DFT results

Within r²SCAN, BaZn(CO3)2 (R-3) is found to have a magnetic moment per atom of 0.00 μ_B/atom.
Within r²SCAN, Zr15VO32 (P1) (remark: the magnetic order is undecided) is found to have a magnetic moment per atom of 0.02 μ_B/atom.
K3SbS4 (Cmc21) was studied in r²SCAN, where its magnetic moment per atom equals 0.00 μ_B/atom.
Within r²SCAN, LaNiRhGa2 (P4/nmm) is found to have a magnetic moment per atom of 0.00 μ_B/atom.